Calculated properties

- KAgCu2Br4 [#23]: PBEsol (remark: without LO-TO splitting) highest-frequency Γ mode without LO–TO splitting 300 cm-1